DFT results

Compound  Space group  System  Functional  Calculated energy band gap [eV]  measured
In4PAsSb2  R3m  -  LAK  0.00  -
LaFClI  R3m  -1.5% biaxial strain in the (0001) plane  HSE06+D3  4.06  -
LaFeIrSi2  I-4m2  -  PBEsol+SOC  0.00  -
AsSeCl  P3m1  +3% biaxial strain in the (0001) plane  r²SCAN+D3(BJ)  1.15  -
tetragonal BaO2  -  +1.5% uniaxial strain along [001]  LMBJ  4.25  -
YAgSe2  P3m1  on the lattice of YAgS2  DFT (LDA)  1.23  -
In3BP3Sb  Amm2  -  evGW0@PBEsol  0.76  -
LiVS3  P1  -  hybrid DFT (HSE06)  1.86  -
In2GaAlAs3P  Cm  +2% biaxial strain in the (001) plane  DD-RSH-CAM  1.13  -
KSbO2  C2/c  -  revPBE0  3.68  -
Ti2AgAl3  Cmmm  -0.75% biaxial strain in the (010) plane  AM05  0.00  -
h-BN  -  +0.5% uniaxial strain along [11-20]  DD-RSH-CAM  6.58  unstrained BN (hexagonal, P63/mmc): band gap 6.5 eV (approximate value)
Fe4Pt4AlGa  P2/m  -  PBEsol+SOC  0.00  -
ordered Mg0.75Zn0.25O  Cmmm  +3.6% biaxial strain in the (001) plane, other dimensions held  SCAN0  5.79  -
Ag2In2SeS3  Pm  -  DFT (r2SCAN)  0.00  -
CaMgTl2Br6  R-3  -  GW (G₀W₀@PBEsol)  5.29  -
Tl4CuAg3S4  I-42m  -  SCAN+rVV10  0.55  -
RhNiAl2  Fm-3m  -  hybrid DFT (HSE06)  0.00  -
AgIn2AsS2  I-4m2  at 2 GPa  GW (G₀W₀@HSE06)  0.99  -
PdAg3  P63/mmc  -  hybrid DFT (HSE06)  0.00  -
Hf3Pt2SSe9  P3m1  on the lattice of Hf3Zr2SSe9  r²SCAN+rVV10  0.74  -
Cu3AgCl4  I-42m  +0.8% biaxial strain in the (001) plane  evGW@r²SCAN  2.22  -
M-type LuTaO4  C2/c  -2.4% biaxial strain in the (001) plane  hybrid DFT (HSE06)  5.60  -
V5Mo3  Pmm2  on the lattice of Ti5Mo3  r²SCAN+SOC  0.00  -